Simulation summary

When an isolated pair of neutral Cu and Os atoms (lowest electronic state found, head-on collision, by centre-of-mass energy) is calculated with scalar-relativistic CCSD(T) (remark: not checked against measurements; lacks spin-orbit coupling, which matters here), the internuclear separation at closest approach for E = 1 eV is 1.871 Å, the internuclear separation at closest approach for E = 30 eV is 1.340 Å and the internuclear separation at closest approach for E = 100 eV is 1.087 Å.